Computed values

formula; theory; remark; reaction energy (each species adsorbed separately) [eV]
the reaction CHOH* → COH* + H* on Cu(111); RPBE//rev-vdW-DF2; not checked against measurements; 0.18